First-principles data

atomic P on the Ni/Si-terminated NiSi(111) surface, axes b < a < c, 1.3 P atoms/nm², most stable site by rev-vdW-DF2 => P vibrational frequency (lowest of three modes, frozen lattice) 175 cm-1, P vibrational frequency (second highest of three modes, frozen lattice) 236 cm-1, highest of the three P normal-mode frequencies in a rigid host 251 cm-1
atomic P on the Cu(110) surface, 1.8 P atoms/nm², most stable site by rev-vdW-DF2 => P vibrational frequency (lowest of three modes, frozen lattice) 174 cm-1, P vibrational frequency (second highest of three modes, frozen lattice) 240 cm-1, highest of the three P normal-mode frequencies in a rigid host 259 cm-1
subsurface interstitial P under the Ru(0001) surface, 1.7 P atoms/nm², most stable site 2.15 to 4.3 Å deep by rev-vdW-DF2 => P vibrational frequency (lowest of three modes, frozen lattice) 347 cm-1, P vibrational frequency (second highest of three modes, frozen lattice) 480 cm-1, highest of the three P normal-mode frequencies in a rigid host 544 cm-1
interstitial phosphorus just below the silicon-terminated (111) surface of C54-phase TiSi2, axes a < b < c, 1.5 P atoms/nm², most stable site 2.15 to 4.3 Å deep by rev-vdW-DF2 (remark: the clean surface is partly reconstructed; metastable, as a structure with a displaced host atom lies over 1 eV lower) => P vibrational frequency (lowest of three modes, frozen lattice) 233 cm-1, P vibrational frequency (second highest of three modes, frozen lattice) 324 cm-1, highest of the three P normal-mode frequencies in a rigid host 375 cm-1